Task: estimate the HSE06 on r²SCAN geometries result for an In atom (bonded to 5 O; 3.09 Å from the defect) at interstitial H (charge -1; as H on metal; nearest metals Zn at 1.6 Å, Zn at 2.6 Å, Ga at 2.7 Å, Zn at 3.1 Å and In at 3.1 Å) in low-density a-InGaZnO$_4$ model with ρ = 5.24 g·cm⁻³ (remark: such values missed their lab check, which had only other elements; a learned potential made the glass; usually not the lowest form at this charge).
Answer: ¹¹⁵In quadrupolar coupling constant C_Q 174 MHz